Computed values

Crystal, Space group, Case, Theory, Remark, Result
wurtzite GaN co-doped with Ca (4.17% of cation sites) and Ge (4.17% of cation sites), -, "fully relaxed, one Ga44Ca2Ge2N48 SQS, uniform switching through the layered hexagonal (P6_3/mmc) structure", r2SCAN+rVV10, -, "mean anion displacement between the two polarization states, relative to the cations 1.277 angstrom; anion effective charge Z_eff averaged over its displacement -2.97 e"
TaC, Fm-3m, "free-standing 1.01 nm diameter [100] nanowire, 32 atoms per repeat, as Ta16C16, 300 K, current along the wire", PBEsol on rescaled r2SCAN geometries, not checked against measurements, ballistic conductance Gb with EF shifted by -0.2 eV 8.75 G₀; ballistic conductance Gb with EF shifted by -0.1 eV 9.56 G₀; ballistic conductance Gb with EF shifted by +0.1 eV 9.99 G₀; ballistic conductance Gb with EF shifted by +0.2 eV 9.85 G₀
non-crystalline In-Ga oxide of metal composition In:Ga = 2:1, -, "In atom (bonded to 5 O at 2.05 to 2.21 Å), sample 7, generated by quenching, no defect introduced", r2SCAN meta-GGA, "such values missed their lab check, which had only other elements; a learned potential made the glass", QCC C_Q for In-115 181 MHz; ηQ 0.73
amorphous SiO2 with an areal OH density of 4.1 groups/nm², -, "reaction O-H* + O-SiF3* → (O)2SiF2* + HF (later ligand exchange; following O-H* + SiF4 → O-SiF3* + HF; the grafted Si is bonded to one O of the surface), periodic surface cell, 1.45 nm²", r2SCAN+rVV10, one patch of a glass that a learned potential made, "d(Si-O) of the new bond, product 1.62 angstrom; d(H-O) of the new bond, product 0.96 angstrom"
hexagonal lanthana, #164, "silicon on the lanthanum site, charge 0, spin 1/2, about Cs symmetry, nucleus: La with 7 O at 2.39 to 2.85 Å, with the most spin, mean of 2 alike", HSE06 hybrid DFT, this charge is never the stable one; probably depends on the cell's size, N↑ − N↓ in the atom's Voronoi cell 0.127 electrons; l = 0 projected spin population in the atom's PAW sphere 0.001 electrons; p-orbital spin population in the atom's PAW sphere 0.006 electrons; d-projected spin magnetization within the atom's PAW sphere 0.048 electrons; f-electron spin density integrated over the atomic PAW sphere 0.011 electrons
c-indium(III) oxide, -, "magnesium on the indium site next to nitrogen on the oxygen site, charge +2, spin 1, on the In site with 6 O at a mean 2.19 Å, about C1 symmetry, nucleus: Mg with 5 O at 1.99 to 2.16 Å and 1 N at 2.33 Å, part of the defect, 2.33 Å from the atom with the most spin", HSE06 hybrid DFT, -, ²⁵Mg NQCC 18.5 MHz; quadrupolar asymmetry parameter ηQ 0.38; N↑ − N↓ in the atom's Voronoi cell 0.008 electrons; l = 0 projected spin population in the atom's PAW sphere -0.002 electrons; p-orbital spin population in the atom's PAW sphere -0.001 electrons; d-projected spin magnetization within the atom's PAW sphere 0.002 electrons
corundum (aluminum oxide), -, "fluorine on the oxygen site next to nitrogen on the oxygen site, charge -1, spin 1/2, about C1 symmetry, nucleus: N with 4 Al at 1.83 to 1.90 Å, part of the defect, 3.24 Å from the atom with the most spin", HSE06 hybrid DFT, this charge is never the stable one, ¹⁴N isotropic hyperfine coupling constant 12.4 MHz; axial part b of the ¹⁴N hyperfine interaction (A∥ = a_iso + 2b) 0.77 MHz; ¹⁴N quadrupole coupling constant e²qQ/h -0.66 MHz; quadrupolar asymmetry parameter ηQ 0.49; N↑ − N↓ in the atom's Voronoi cell 0.023 electrons; l = 0 projected spin population in the atom's PAW sphere 0.004 electrons
a bilayer of BiTeCl (Te-Bi-Cl from the bottom) on BiTeCl (Cl-Bi-Te from the bottom) in AcB BaC stacking, -, "sites lettered from the bottom, anions in capitals", HSE06-D3(BJ) on r2SCAN+rVV10 geometries, "not checked against measurements; sensitive to the layer spacing, which this method didn't relax", energy relative to the AcB CbA stacking 154.41 meV per unit cell
wurtzite gallium(III) nitride, -, "palladium on the gallium site, charge +1, spin 1, about C3v symmetry, nucleus: Ga with 4 N at 1.93 to 2.00 Å, 3.23 Å from the atom with the most spin, mean of 3 alike", PBEsol on HSE06 geometries, the isotropic part lacks core polarization, Fermi contact term for ⁶⁹Ga 8.16 MHz; Ga-69 dipolar hyperfine constant A_dip (A∥ = A_iso + 2A_dip) 1.68 MHz
vitreous CaMgSi2O6, -, "reaction Mg-O + NH3 → Mg-NH2 + H-O of one molecule with one Mg-O bond, at one 2.1 Å bond picked for a low transition state, with the attacked Mg bonded to 5 O, and the leaving O to 1 Si, 2 Mg and 1 Ca at angles of 94°, 96° and 163° to the bond, at the transition state", r2SCAN+rVV10, a learned potential made the glass; other bonds change too, Bader effective charge of the Mg being attacked 1.68 e; Bader charge on the leaving O atom -1.53 e; Bader charge of the molecule-derived N -1.54 e; net atomic charge of the transferred H from Bader analysis 0.59 e
monoclinic gallium(III) oxide, -, "aluminum on the gallium site next to magnesium on the gallium site, charge +1, spin 1, on the Ga site with 6 O at a mean 2.00 Å and the Ga site with 6 O at a mean 2.00 Å, about C1 symmetry, nucleus: Ga with 4 O at 1.80 to 1.93 Å, 3.63 Å from the atom with the most spin", DD-PBE0 on HSE06 geometries, -, ⁶⁹Ga quadrupole coupling constant 34.5 MHz; N↑ − N↓ in the atom's Voronoi cell -0.005 electrons
wurtzite ZnO, P63mc, "Ag on Zn's site next to Na on Zn's site, charge 0, spin 1, about Cs symmetry, nucleus: Zn with 4 O at 1.95 to 1.96 Å, 3.35 Å from the atom with the most spin, mean of 2 alike", PBEsol on HSE06 geometries, the isotropic part lacks core polarization, isotropic hyperfine coupling constant of ⁶⁷Zn -4.56 MHz; axial hyperfine parameter b(⁶⁷Zn) (where A∥ = a + 2b) -0.76 MHz
amorphous InGaZnO4 generated with a cooling rate of 3 K/ps, -, "O atom (bonded to 1 In, 1 Ga and 2 Zn at 1.87 to 2.37 Å), sample 6, generated by quenching, no defect introduced", HSE06 on r2SCAN geometries, such values missed their lab check; a learned potential made the glass, NQCC C_Q for ¹⁷O 3.00 MHz
the aqueous cleavage of the Si-O bond of Si(CH3)2(OH)-OSiH3 (a cluster model of a low-k organosilicate) by H2PO4⁻, -, "3 further explicit waters, etchant at 1 mol/L, associative path", PBE0-D3(BJ)/SMD//B3LYP-D4, this method missed its lab check, "ΔGRC relative to isolated reactants (T = 25 °C) 8.9 kJ/mol; ΔG(INT1, adduct) at 25 °C relative to separated reactants 91.0 kJ/mol; Gibbs free energy change from the isolated reactants to the second transition state (hydrogen transfer) at 25 °C 94.5 kJ/mol; Gibbs free energy of the second intermediate (adduct) relative to the separated reactants at 25 °C 72.0 kJ/mol; Gibbs energy ΔG of the Si–O bond-breaking transition state TS3 at 25 °C referenced to infinitely separated reactants 97.6 kJ/mol; Gibbs energy ΔG of the post-reactive complex relative to the reactants at infinite separation (25 °C) 15.8 kJ/mol"
carbon, #227, "manganese at a substitutional site, charge -1, atom: C with 3 C at 1.51 Å and 1 Mn at 1.74 Å, 1.7 Å from the defect", HSE06 ΔSCF on r2SCAN geometries, such values missed their lab check; one k-point can split like atoms by about 0.3 eV, C 1s XPS chemical shift relative to the defect-free host -3.02 eV
"H/Ge(110) surface, H-covered everywhere but the reaction site", -, "reaction SbCl3(g) → SbCl2* + Cl* (dissociative adsorption) at two bonded surface atoms (bare Ge and bare Ge), periodic surface cell, 1.36 nm²", r2SCAN+rVV10, not checked against measurements, reactant adsorption energy (negative if bound) -0.57 eV; energy of the product relative to the separated reactants -2.04 eV